crystal; system; functional; remark; isotropic ³⁵Cl hyperfine coupling a [MHz]; axial ³⁵Cl hyperfine coupling b (A∥ = a + 2b) [MHz]
baddeleyite (zirconium dioxide); Y(Zr)–Cl(O), charge -1, spin 1/2, on the O site with 3 Zr at a mean 2.09 Å, about C1 symmetry, nucleus: Cl with 2 Zr at 2.44 to 2.46 Å, 3 O at 2.62 to 2.75 Å and 1 Y at 2.67 Å, part of the defect, 2.46 Å from the atom with the most spin; HSE; "the isotropic part lacks core polarization; in a test radical the isotropic part was over 25% off the all-electron value"; -2.68; -0.38